{"formula": "4H-SiC", "sg": "P63mc", "case": "B on C's site next to interstitial O, 4H polytype, charge +1, on the C site with 4 Si at 1.89 Å, atom: B with 1 O at 1.38 Å and 2 Si at 1.89 Å, part of the defect", "xc": "r2SCAN ΔSCF", "remark": "such values missed their lab check, which had only other elements; less sure, as charge may have moved towards the hole", "ΔE_B(B 1s) relative to B_Si (q = -1) [eV]": 0.55, "final-state contribution to the B 1s core-level shift relative to B on the Si site in charge state -1 [eV]": 0.03}
{"formula": "zinc blende SiGe", "case": "(B_{Ge} + H_{i}) complex, an ordered alloy, charge 0, atom: B with 1 H at 1.35 Å and 3 Si at 2.07 Å, part of the defect", "xc": "HSE06 ΔSCF on r2SCAN geometries", "remark": "such values missed their lab check, which had only other elements; one k-point can split like atoms by about 0.3 eV", "ΔE_B(B 1s) relative to B_Ge (q = -1) [eV]": 0.95}
{"formula": "GaN", "case": "(B_{Ga} + P_{N}) complex, charge 0, atom: B with 3 N at 1.64 to 1.65 Å and 1 P at 1.96 Å, part of the defect", "xc": "r2SCAN ΔSCF", "remark": "such values missed their lab check, which had only other elements", "ΔE_B(B 1s) relative to B_Ga (q = 0) [eV]": -0.73, "initial-state B 1s binding-energy shift with respect to the B_Ga defect with charge 0 [eV]": -0.51, "final-state contribution to the B 1s core-level shift relative to B on the Ga site in charge state 0 [eV]": -0.22}
{"formula": "(2×2)-O_hcp/Ru(0001) at θ_O = 0.25", "case": "B atom (bonded to 4 H and B, and to Ru of the surface) of intact adsorbed B2H6, adsorbed at an areal density of 0.99/nm²", "xc": "r2SCAN ΔSCF on r2SCAN+rVV10 geometries", "remark": "not checked against measurements; at best metastable, as a reacted form is lower", "B 1s CLS (reference: B bonded to 4 H and B in B2H6 gas, adsorbate-free surface WF added) [eV]": -1.81, "B 1s core-level shift in the initial-state approximation (referenced to B bonded to 4 H and B in gas-phase B2H6, with the pre-adsorption work function added) [eV]": 1.48, "final-state contribution to the B 1s core-level shift relative to B bonded to 4 H and B in gas-phase B2H6 after adding the work function of the adsorbate-free surface [eV]": -3.29}
{"formula": "clean RuAl(110)", "case": "B atom (bonded to 4 H and B, and to Ru of the surface) of intact adsorbed B2H6, adsorbed at an areal density of 1.00/nm²", "xc": "RPBE ΔSCF on r2SCAN+rVV10 geometries", "remark": "not checked against measurements; at best metastable, as a reacted form is lower", "B 1s CLS (reference: B bonded to 4 H and B in B2H6 gas, adsorbate-free surface WF added) [eV]": -2.36}
{"formula": "cubic BAs", "sg": "F-43m", "case": "As_{B} center, charge +2, atom: B with 4 As at 2.05 to 2.07 Å, 3.4 Å from the defect", "xc": "r2SCAN ΔSCF", "remark": "such values missed their lab check, which had only other elements", "change in boron 1s binding energy from its perfect-crystal value [eV]": 0.86, "initial-state contribution to the B 1s core-level shift relative to the perfect crystal [eV]": 0.88, "core-hole screening component of the boron 1s XPS chemical shift vs. the defect-free crystal [eV]": -0.02}
{"formula": "clean NiAl(110)", "case": "B atom (bonded to 3 H, and to 2 Ni and Al of the surface) of intact adsorbed BH3, adsorbed at an areal density of 1.08/nm²", "xc": "r2SCAN ΔSCF on r2SCAN+rVV10 geometries", "remark": "not checked against measurements", "E_B(B 1s) + Φ(adsorbate-free surface) − E_B(B 1s of B bonded to 3 H in gas-phase BH3) [eV]": -4.99, "B 1s binding-energy shift excluding final-state relaxation, with the pre-adsorption surface work function added (reference: B bonded to 3 H in gas-phase BH3) [eV]": -0.06, "core-hole screening part of ΔE_B(B 1s) relative to B coordinated by 3 H in BH3(g), with the adsorbate-free work function Φ added [eV]": -4.93}
{"formula": "bare Mo(110)", "case": "B atom (in BCl2; bonded to 2 Cl, and to 3 Mo of the surface) of the adsorbed product of the step BCl3 → BCl2* + Cl*, coverage 0.89 per nm²", "xc": "r2SCAN ΔSCF on r2SCAN+rVV10 geometries", "remark": "not checked against measurements; the product may have lower forms", "E_B(B 1s) + Φ(adsorbate-free surface) − E_B(B 1s of B bonded to 3 Cl in gas-phase BCl3) [eV]": -5.68, "B 1s binding-energy shift excluding final-state relaxation, with the pre-adsorption surface work function added (reference: B bonded to 3 Cl in gas-phase BCl3) [eV]": -1.98, "core-hole screening part of ΔE_B(B 1s) relative to B coordinated by 3 Cl in BCl3(g), with the adsorbate-free work function Φ added [eV]": -3.70}
{"formula": "BN", "sg": "F-43m", "case": "interstitial N, charge -1, atom: B with 4 N at 1.39 to 1.63 Å, 1.4 Å from the defect", "xc": "PBEsol ΔSCF on r2SCAN geometries", "remark": "such values missed their lab check, which had only other elements", "change in boron 1s binding energy from its perfect-crystal value [eV]": -1.70}
{"formula": "pristine p(2×2)-reconstructed Si(100) with buckled dimers", "case": "B atom (in B2H6; bonded to 3 H, and to Si of the surface) of reacted B2H6 (rearranged), adsorbed at an areal density of 0.85/nm²", "xc": "HSE06 ΔSCF on r2SCAN+rVV10 geometries", "remark": "not checked against measurements; other products may be lower", "B 1s BE shift (reference: B attached to B and 4 H in B2H6 vapor) [eV]": -3.41}
{"formula": "bare (0001) face of beta-Si3N4", "case": "B atom (bonded to 3 Cl, and to N of the surface) of intact adsorbed BCl3, adsorbed at an areal density of 0.67/nm²", "xc": "PBEsol ΔSCF on r2SCAN+rVV10 geometries", "remark": "not checked against measurements; the surface is metastable, as it has a lower form; at best metastable, as a reacted form is lower; less sure, as electrons probably drifted into a level that the hole pulls down", "E_B(B 1s) − E_B(B 1s of B bonded to 3 Cl in gas-phase BCl3) [eV]": -0.35}
{"formula": "Ge", "case": "(B_{Ge} + O_{i}) complex, at the measured lattice, charge -1, atom: B with 1 O at 1.37 Å and 3 Ge at 2.15 to 2.17 Å, part of the defect", "xc": "PBEsol ΔSCF on r2SCAN geometries", "remark": "such values missed their lab check, which had only other elements; one k-point can split like atoms by about 0.3 eV", "ΔE_B(B 1s) relative to B_Ge (q = -1) [eV]": 0.53}
{"formula": "bare, unpassivated (-111) surface of the monoclinic polymorph of HfO2", "case": "B atom (in B2H6; bonded to 3 H, and to O of the surface) of reacted B2H6 (rearranged), adsorbed at an areal density of 0.76/nm²", "xc": "PBEsol ΔSCF on r2SCAN+rVV10 geometries", "remark": "not checked against measurements; other products may be lower", "B 1s BE shift (reference: B attached to B and 4 H in B2H6 vapor) [eV]": -1.18}
{"formula": "MgO", "sg": "Fm-3m", "case": "B on Mg's site, charge -1, atom: B with 1 O at 1.36 Å, part of the defect", "xc": "r2SCAN ΔSCF", "remark": "such values missed their lab check, which had only other elements", "ΔE_B(B 1s) relative to B_Mg (q = +1) [eV]": -4.14, "initial-state B 1s binding-energy shift with respect to the B_Mg defect with charge +1 [eV]": -3.56, "final-state contribution to the B 1s core-level shift relative to B on the Mg site in charge state +1 [eV]": -0.58}
{"formula": "bare Al(111) surface", "case": "B atom (bonded to 3 Cl, and to Al of the surface) of intact adsorbed BCl3, adsorbed at an areal density of 0.91/nm²", "xc": "RPBE ΔSCF on r2SCAN+rVV10 geometries", "remark": "not checked against measurements", "E_B(B 1s) + Φ(adsorbate-free surface) − E_B(B 1s of B bonded to 3 Cl in gas-phase BCl3) [eV]": -4.68}
{"formula": "SiO2(101) (α-cristobalite, OSiMe3: 2.4 nm⁻², OH: 2.4 nm⁻²)", "case": "B atom (bonded to 3 F, and to O of the surface) of intact adsorbed BF3, adsorbed at an areal density of 0.61/nm²", "xc": "r2SCAN ΔSCF on r2SCAN+rVV10 geometries", "remark": "not checked against measurements; one of several forms of this termination", "E_B(B 1s) − E_B(B 1s of B bonded to 3 F in gas-phase BF3) [eV]": -2.90, "initial-state term of ΔE_B(B 1s) relative to B attached to 3 F in BF3 gas [eV]": -1.06, "B 1s core-level shift minus its initial-state part, relative to B bonded to 3 F in gas-phase BF3 [eV]": -1.84}
{"formula": "GaAs", "case": "(B_{Ga} + O_{As}) complex, charge +1, atom: B with 1 O at 1.32 Å and 2 As at 2.15 Å, part of the defect", "xc": "PBEsol ΔSCF on r2SCAN geometries", "remark": "such values missed their lab check, which had only other elements; one k-point can split like atoms by about 0.3 eV", "ΔE_B(B 1s) relative to B_Ga (q = 0) [eV]": 0.73}